DFT results

formula & symmetry & method & computed band gap [eV] \\
\hline
ZrAg₂Br₆ & P3̄1c & DD-r²SCANH with spin-orbit coupling & 3.40 \\